Simulation summary

crystal & space group & case & theory & net moment change per monovacancy (ΔM_vac) [μB] \\
\hline
Sr12Ca4BiAs3Te10 & R3m, rhombohedral & neutral Te-site vacancy (V_Te) & r2SCAN+rVV10 & 0.00 \\